In-Ga-O in the amorphous phase (In:Ga at. ratio 1:1), Ga atom (bonded to 6 O; 3.69 Å from the defect) at interstitial H (charge -1; as a hydroxyl; nearest metals Ga at 2.4 Å, Ga at 2.5 Å, Ga at 2.5 Å, Ga at 2.8 Å and In at 2.9 Å) by HSE06 on r2SCAN geometries (remark: such values missed their lab check; a learned potential made the glass; it may ionize in a larger cell; metals trap two of the electrons, and in HSE06 such forms are almost never as stable as charge +1; includes a lasting rearrangement of the glass) → quadrupole interaction constant C_Q of the ⁷¹Ga nucleus -10.3 MHz
amorphous In-Ga-Zn-O (In:Ga:Zn = 3:1:1), H atom (neighbours Zn at 1.82 Å (which has 3 O), Zn at 1.98 Å (4 O); nearest O at 2.49 and 2.70 Å) with the most spin in its sphere at an O vacancy holding two H (charge +1; as two H on metals; the missing O was bonded to 1 In and 3 Zn; nearest metals Zn at 2.0 Å, Zn at 2.1 Å, In at 2.2 Å, Zn at 2.8 Å and Zn at 3.3 Å) by HSE06 on r2SCAN geometries (remark: a learned potential made the glass; the structure isn't a minimum in HSE06; this form is never the stable one in HSE06) → s-projected atomic spin population (PAW sphere) 0.205 electrons
gas-phase reaction AsH2(NEt2) → AsH + HNEt2 by CCSD(T)//PBE0-D3(BJ) (remark: not checked against measurements; the products need a change of spin) → enthalpy of activation at 298 K (one step) 167.1 kJ/mol
dissociative electron attachment to gas-phase CH3CCl3 yielding CH3CCl2⁻ + Cl, parent molecule: 1,1,1-trichloroethane by B2GP-PLYP-D3(BJ)//ωB97X-D3(BJ) (remark: not checked against measurements) → thermodynamic energy threshold E_thr at 0 K 1.86 eV
the gas-phase reaction Al(CH3)2I → Al(CH2)I + CH4 by rev-vdW-DF2//PBE0-D3(BJ) (remark: not checked against measurements) → ΔH_r(T = 298 K) 257.4 kJ/mol
alpha-cristobalite SiO2 (101) surface carrying 4.9 × 10¹⁴ single silanols/cm², band of the Mo-C stretch of C bonded to Mo and O (the lower in wavenumber of 2 such; one mode per cell) at the reacting site after the step Mo(CO)6 → Mo(CO)5* + CO, 1.6 nm² cell by DFT-PBEsol (remark: such values missed their lab check in r2SCAN+rVV10; the product may have lower forms) → harmonic frequency 424 cm^-1
cyclo[CH(Si)CHCHCHCH] adsorbed on Ni/Si-terminated NiSi(010) (axes b < a < c) by optB88-vdW//rev-vdW-DF2 (remark: the same calculation in rev-vdW-DF2 missed its lab check) → formation energy (gas-phase references: SiH4, CH4, H2) 4.57 eV
bare Ru(0001), reaction Hf(NMe2)4 → C8H23HfN4* + H* (by C-H scission; Hf(NMe2)4 = tetrakis(dimethylamido)hafnium) at a full inhibitor layer of aniline (bound by aniline → C6H6N* + ½ H2; 1.9 per nm²), 1.57 nm² cell, gas at 10 Pa by transition-state theory on optB88-vdW//r2SCAN+rVV10 (remark: not checked against measurements; with estimated vibrations) → Arrhenius activation energy for reaction from the adsorbed state (250 °C) 0.49 eV, log10 of the surface reaction rate constant relative to the adsorbed state, k in s⁻¹, T = 250 °C 8.4, common logarithm of the rate coefficient for the reverse process (per second) at 250 °C 8.8, log10 of the reactive uptake coefficient at 250 °C -2.9